Computed values

| Formula | System | Method | Remark | Migration barrier at a hydrostatic volumetric strain of -1.5% [eV] | Migration barrier at a hydrostatic volumetric strain of +1.5% [eV] | Minimum hopping barrier among orientations at ε_biaxial = -2% in the (111) plane [eV] | Minimum hopping barrier among orientations at ε_biaxial = +2% in the (111) plane [eV] | Em under [100] uniaxial stress at -1% strain (most favourable orientation) [eV] | Em under [100] uniaxial stress at +1% strain (most favourable orientation) [eV] |
|---|---|---|---|---|---|---|---|---|---|
| face-centered cubic iridium | H_i diffusion, path: the lowest for long-range travel | DFT-PBEsol | a rival form or path lies close; this method missed its lab check | 0.461 | 0.379 | 0.444 | 0.241 | 0.430 | 0.406 |